Compound, Case, Method, Mean q_B(La) [e], Mean q_B(Hf) [e], Mean q_B(Zr) [e], Mean q_B(O) [e]
polar orthorhombic (Pca21) Hf0.5Zr0.5O2 with La on 6.25% of the cation sites and compensating vacancies on 1.56% of the O sites, "(111) film at +2% biaxial strain, one quasi-random Hf15Zr15La2O63 cell", r2SCAN+rVV10, 2.15, 2.73, 2.68, -1.36